Simulation summary

compound; space group; system; method; remark; result
gaseous Ta(NtBu)(NEt2); -; name: (tert-butylimido)(diethylamido)tantalum; binary-encounter-Bethe (BEB) theory on G0W0 levels//ωB97X-D3(BJ); not checked against measurements; "total electron impact ionisation cross-section at 50 eV 34.0 Å²; total electron impact ionisation cross-section at 70 eV 35.3 Å²; total electron impact ionisation cross-section at 100 eV 33.8 Å²; total electron impact ionisation cross-section at 200 eV 26.4 Å²; total electron impact ionisation cross-section at 500 eV 15.3 Å²; total electron impact ionisation cross-section at 1000 eV 9.21 Å²"
bare MgO(100); -; "C atom (in C5HF6O2; bonded to 3 F and C; one of 2 alike) of reacted hexafluoroacetylacetone (enol) (split into C5HF6O2 (on Mg) and H (on O)), coverage 0.71 per nm²"; PBEsol ΔSCF on r2SCAN+rVV10 geometries; "not checked against measurements; other products may be lower; less sure, as electrons probably drifted into a level that the hole pulls down"; core-level C 1s binding-energy shift relative to C bonded to 3 F and C in gaseous Hhfac, a mean over 2 such atoms -1.79 eV
S-covered Mo(211) at a coverage of 4.1 S atoms/nm², starting from the clean surface; -; reaction H2S(g) → S(surface) + H2(g), 0.97 nm² cell; r2SCAN+rVV10; "this method missed its lab check; r2SCAN+rVV10's magnetism here may be an artefact"; mean reaction energy between zero coverage and this coverage -3.01 eV
low-density SiO2 glass; -; reaction Si-O + H2 → Si-H + H-O of one molecule with one Si-O bond, at one 1.61 Å bond picked as typical, with the attacked Si bonded to 4 O, and the leaving O to 2 Si at an angle of 125° to the bond; rev-vdW-DF2 on r2SCAN+rVV10 geometries; "not checked against measurements; the glass is a bond-switching model"; energy of the unreacted molecule adjacent to the bond vs. the isolated molecule and guest-free glass -0.03 eV
trigonal Nb2N; P-31m; vacancy-mediated tin diffusion, on Nb's site, paired with a vacancy of Nb; r2SCAN meta-GGA; -; "net Bader charge of the Sn atom in the transition state 0.05 e; Sn magnetic moment at the saddle point 0 μ_B; V_rel (saddle point) 2.6 Å³; nearest tin-nitrogen distance at the transition state 2.38 Å; nearest tin-niobium distance at the transition state 2.92 Å"
gaseous Mo(acac)2; -; name: bis(acetylacetonato)molybdenum; G0W0@ωB97X-D3(BJ)//ωB97X-D3(BJ); not checked against measurements; "ionisation energy of occupied level 7, counted from the highest, degenerate levels grouped 10.3 eV; ionisation energy of occupied level 8, counted from the highest, degenerate levels grouped 10.5 eV; ionisation energy of occupied level 9, counted from the highest, degenerate levels grouped 11.2 eV; ionisation energy of occupied level 10, counted from the highest, degenerate levels grouped 11.6 eV; ionisation energy of occupied level 11, counted from the highest, degenerate levels grouped 12.3 eV; ionisation energy of occupied level 12, counted from the highest, degenerate levels grouped 12.6 eV"
amorphous InGaO_x (In/Ga = 1/1); -; "O atom (bonded to 1 In and 2 Ga; 3.16 Å from the defect) at interstitial H (charge +1; as a hydroxyl; nearest metals In at 2.4 Å, Ga at 2.4 Å, Ga at 2.5 Å, In at 2.6 Å and In at 3.8 Å)"; HSE06 on r2SCAN geometries; "such values missed their lab check; a learned potential made the glass"; ¹⁷O quadrupolar coupling constant C_Q 3.91 MHz
hydroxylated (-111) surface of monoclinic HfO2 with 2.3 terminal OH/nm² and 2.3 bridging OH/nm²; -; "band of the antisymmetric Al-C stretch of CH2 bonded to Al and C (mixed with the bend of OH bonded to Al and Hf; one mode per cell) at the reacting site after the step O-H* + AlEt3 → O-AlEt2* + C2H6, 1.3 nm² cell"; DFT (PBEsol); the product may have lower forms; d_avg of the bonds involved in the stretching mode 1.990 Å
slab of Si(110) whose top-layer atoms are each capped with one H; -; etch step (*Si)(*SiH)2Si• + CH3F(g) → (*Si)(*SiH)2SiF + CH3(g) (the dangling bond taking F from CH3F), 1.25 nm² cell; transition-state theory on HSE06-D3(BJ)//r2SCAN+rVV10; "this method missed its lab check on barriers; semilocal DFT tends to lower or remove radicals' barriers"; "log₁₀ of the barrier-crossing rate (s⁻¹ per free site) from the gas phase at 25 °C and 1 Torr -10.0; log₁₀ of the barrier-crossing rate (s⁻¹ per free site) from the gas phase at 250 °C and 1 Torr -4.0; log₁₀ of the barrier-crossing rate (s⁻¹ per free site) from the gas phase at 600 °C and 1 Torr -0.5; log base 10 of the per-second reaction rate constant of the adsorbed species at 25 °C -3.0; log base 10 of the per-second reaction rate constant of the adsorbed species at 250 °C 3.8"
bare anatase TiO2(101); -; "surface Ti atom (bonded to 4 O, and to N of the adsorbate; 0.9 Å below the adsorbate-free surface's top heavy atom) beside the adsorbed product of the step Hf(NMe2)3* → Hf(NMe2)2* + NMe2* (earlier: Hf(NMe2)4 dissociates at its bond to NMe2), coverage 0.86 per nm²"; HSE06 ΔSCF on r2SCAN+rVV10 geometries; "its lab check passed, but had no case like this; its calibration, in a metal, may not carry over; the product may have lower forms; less sure, as electrons probably drifted into a level that the hole pulls down; less sure for a transition metal in a compound"; Ti 2p3/2 binding energy (referenced to the vacuum level of the adsorbate-free surface, calibrated to one measured line) 462.77 eV
a single Ir adatom on Fe(100); -; -; r2SCAN+rVV10; this method missed its lab check on metal adatoms; atomic adsorption energy with respect to the isolated atom (negative means binding) -7.246 eV
amorphous Ga-Zn oxide (Ga:Zn = 5:1); -; "Ga atom (bonded to 4 O; 3.29 Å from the defect) at interstitial H (charge -1; as a hydroxyl; nearest metals Ga at 2.5 Å, Zn at 2.6 Å, Ga at 2.7 Å, Zn at 2.8 Å and Ga at 3.0 Å)"; r2SCAN meta-GGA; "such values missed their lab check; a learned potential made the glass; metals trap two of the electrons"; "NQCC C_Q for Ga-71 16.3 MHz; asymmetry parameter η of the electric field gradient tensor 0.82"
non-crystalline In–Ga–Zn oxide with [In]:[Ga]:[Zn] = 1:3:2; -; O atom (neighbours Zn at 1.92 Å (which has 4 O), Zn at 1.93 Å (4 O), In at 2.05 Å (6 O)), defect-free, quenched sample 6, 1 eV broadening, energy scale calibrated to ZnO's measured peak; r2SCAN with a full core hole; "such values missed their lab check; a learned potential made the glass"; "O K-edge XANES onset energy at σ = 0.25 Mb 531.59 eV; normalized first moment of the O K-edge XAS spectrum over 528–548 eV 538.22 eV; O K-edge XAS peak position (1st of 4 peaks) 534.3 eV; O K-edge photoabsorption peak location (no. 2 of 4) 536.4 eV; hν at O K-edge XAS peak 3 of 4 538.7 eV; photon energy of the 4th of 4 absorption maxima at the oxygen K edge 540.4 eV"
extra Ir atom in amorphous sp²-bonded BN; -; mean over cells' lowest sites; r2SCAN+rVV10 on r2SCAN geometries; "not checked against measurements; the glass is a bond-switching model; the guest binds to a flaw of the glass in some cells; an electronic state is unsure"; (+2/+1) charge transition level above the VBM 0.10 eV
bare AlN(10-10); -; reaction WF6 → WF5* + F* (dissociative adsorption), 0.93 nm² cell; HSE06-D3(BJ)//r2SCAN+rVV10; "not checked against measurements; other bonds change too"; ΔE_rxn from the separated reactants to the product -7.06 eV
sixfold-coordinated site on the α-AlF3 (01-12) surface; -; ligand transfer F* + Ga(CH3)3 → CH3* + GaF(CH3)2, which hands CH3 to a top Al atom (originally bonded to 6 F), 1.92 nm² cell; rev-vdW-DF2//r2SCAN+rVV10; "r2SCAN+rVV10 missed its lab check on barriers; a higher saddle may lie on the way; a more strongly bound state lies off this path; the barrier may be largely the molecule's release from another site; the saddle may be that of another motion"; largest cumulative energy rise from any state to a later one on the reaction and desorption pathway 2.03 eV
reaction 2 Co(s) + SiH(CH3)3(g) → Co2Si(s) + 1/2 C(s) + 5/2 CH4(g); -; -; optB88-vdW//rev-vdW-DF2; not checked against measurements; "electronic energy of reaction -1.50 eV; Gibbs reaction energy at 200 °C, all gases at 1 bar each -2.20 eV; Gibbs reaction energy at 300 °C, all gases at 1 bar each -2.35 eV; Gibbs reaction energy at 400 °C, all gases at 1 bar each -2.49 eV"
solid Cr(tBu-amd)2(C4H6N3) (C4H6N3 has SMILES Cc1n[n-]c(C)n1); -; molecular crystal, space group C2/c, 2 formula units per primitive cell; r2SCAN-D4//rev-vdW-DF2; "the same calculation in rev-vdW-DF2 missed its lab check on differences between like compounds; melting and decomposition are ignored; this method overstates metal-organics' vapor pressures, on average over tenfold"; "log10 of the vapor pressure in Pa at 25 °C -3.5; log10 of the vapor pressure in Pa at 150 °C 3.0; log10 of the vapor pressure in Pa at 200 °C 4.6; log10 of the vapor pressure in Pa at 250 °C 5.9; temperature at which the vapour pressure of the solid reaches 1 Torr 401 K"
an adatom of In on free-standing monolayer 1T-ZrSe2; -; -; HSE06 hybrid DFT; such sites, shapes and spins missed their lab check; "net spin magnetic moment (q = +1) 0.0 μ_B; nearest-neighbour In–Se distance in charge state +1 3.05 Å; height of the In atom above the outermost atomic plane (q = +1) 2.14 Å; Bader charge of In for the defect in charge state +1 0.75 e"
GaAs(110) (clean surface); -; "surface Ga atom (bonded to 3 As, and to I of the adsorbate; 0.2 Å below the adsorbate-free surface's top heavy atom) beside reacted SiH2I2 (split into H2ISi (on As) and I (on Ga)), coverage 0.74 per nm²"; r2SCAN on r2SCAN+rVV10 geometries; other products may be lower; "ground-state q_Bader(Ga) 0.79 e; Bader charge of Ga with the core hole (hole charge included) 0.74 e"
rhombohedral LaAlO3; R-3c; Co on Al's site, in its lowest form at each charge; r2SCAN meta-GGA; "rough, as the host's stress is far from linear; not checked against measurements"; "∂(ε(0/-1) − E_VBM)/∂P 52 meV/GPa; shift per unit pressure of the (0/-1) trap depth measured from the conduction band edge, E_C − E_T -58 meV/GPa"
bilayer of GaSe-type GaInSe2 (Se-Ga-In-Se from the bottom) on ZrSe2 in AbC BccB stacking; -; sites lettered from the bottom, anions in capitals, strained to a common lattice; DFT-LDA; not checked against measurements; "valence band maximum with respect to the top-surface vacuum level -6.048 eV; conduction band minimum relative to the top vacuum level -5.623 eV"
4H-SiC; P63mc; carbon-on-silicon antisite paired with a native carbon interstitial, 4H polytype, charge -1, spin 1/2, on the quasi-cubic site of Si, about Cs symmetry, nucleus: C with 1 C at 1.51 Å and 3 Si at 1.83 to 1.94 Å, 1.51 Å from the atom with the most spin; r2SCAN on HSE06 geometries; -; site spin magnetisation (Voronoi-cell integration) 0.019 electrons
the reaction Rh(cod)(Cp)* → Rh(cod)* + (Cp)* on Rh(211) precovered with 7.9 NH per nm²; -; 1.78 nm² cell, cod: 1,5-cyclooctadiene; harmonic transition-state theory on RPBE//rev-vdW-DF2; "may be too fast, as any rise to the separated fragments isn't counted; the reactant is unbound in this method, so this means little"; "log10 of the forward rate coefficient in s⁻¹ at 200 °C -25.4; log10 of the forward rate coefficient in s⁻¹ at 300 °C -18.8; log10 of the forward rate coefficient in s⁻¹ at 400 °C -14.2"
MgZnO2, Pmc2₁ phase, with 6.25% of Zn replaced by W (1.3 × 10^21 cm^-3); -; ordered alloy, periodic array of neutral dopants, at the undoped r2SCAN lattice, site symmetry 1, no spin-orbit coupling; r2SCAN meta-GGA; "not checked against measurements; another form is close in energy, and other methods may prefer it"; "theoretical mean energy of the second-lowest spin-majority W d level within the gap, measured from the valence-band maximum 2.44 eV; theoretical bottom of the second-lowest majority-spin W d level in the gap (above the valence band edge) 2.43 eV; theoretical top of the second-lowest majority-spin W d level in the gap (above the valence band edge) 2.46 eV; second-lowest majority-spin W-d gap level occupancy 100 %; share on W of the second-lowest majority-spin W d level in the gap 67 %"
aqueous Si-O scission with F⁻ as the etching species (SiF3-OSiH3 cluster for SiO2); -; no further explicit waters, etchant at 1 mol/L, associative path; PBE0-D3(BJ)/SMD//B3LYP-D4; "this method missed its lab check; the change with temperature is unreliable; rough, as its top isn't a saddle; with so few waters the barrier may be far off"; per-bond log10 TST rate (rate in s⁻¹) for 1 M etchant at T = 80 °C -8.6
beta-Ga2O3; C2/m; C on O's site next to Cl on O's site, charge 0, spin 1/2, on the O site with 3 Ga at a mean 1.91 Å and the O site with 4 Ga at a mean 2.01 Å, about Cs symmetry, nucleus: Cl with 3 Ga at 2.21 to 2.49 Å, part of the defect, 2.92 Å from the atom with the most spin; DD-PBE0 on HSE06 geometries; "this charge is never the stable one; the isotropic part lacks core polarization"; "Fermi contact term for ³⁵Cl 1.54 MHz; anisotropic ³⁵Cl hyperfine parameter b (A∥ = a + 2b) 2.38 MHz"
V_O–F complex near the a-Al2O3/1L-WSe2 interface; -; 1.7 Å into the amorphous Al2O3 from interface 1; HSE06+D3(BJ); "one site in one model; this method missed its lab check"; (+1/0) charge transition level above the VBM of monolayer WSe2 1.63 eV
loss of one I atom from adsorbed SiCl3I to the Co/Si-terminated CoSi2(110) surface, leaving SiCl3* and I*; -; -; RPBE//rev-vdW-DF2; -; transition-state energy referenced to the vapor-phase reactant 0.74 eV
CoH(PF3)4 on the Co/Si-terminated CoSi(100) surface at an initial Si adatom coverage of 14.1 nm⁻²; -; 1.56 nm² cell; optB88-vdW//rev-vdW-DF2; the same calculation in rev-vdW-DF2 missed its lab check on clean surfaces; "adsorption energy, with more negative values meaning stronger binding -0.85 eV; shift in adsorption energy vs. the clean surface (positive if weaker) 0.09 eV"
Ru/Si-terminated CsCl-type RuSi(110) precovered with 14.4 F per nm², with SiH3SiH2 adsorbed; -; 0.97 nm² cell; RPBE//rev-vdW-DF2; "the same calculation in rev-vdW-DF2 missed its lab check on clean surfaces; the surface itself rearranges; the layer rearranges into a lower form than its reference; an adsorbed state may be short-lived; a bond is so stretched that an adsorbate may be little more than its pieces; the search may have missed a lower arrangement of the layer; may include a further rebuilding of the surface; the layer is metastable; the clean surface was searched harder than the layer"; shift in adsorption energy vs. the clean surface (positive if weaker) 3.02 eV
unsupported (101) nanosheet comprising 6 cationic layers of t-ZrO2 (P42/nmc); -; indexed on a 3.6 × 3.6 × 5.2 Å cell, bare, doped with 1 N for O and 1 F for O per 45 Å² cell, dopants in the middle layers; r2SCAN+rVV10; not checked against measurements; "nitrogen dissolution energy (HF + NH3 in, H2O out) 1.878 eV per N; abs. change in face-to-face E_vac offset (doped vs. undoped) 0.19 eV"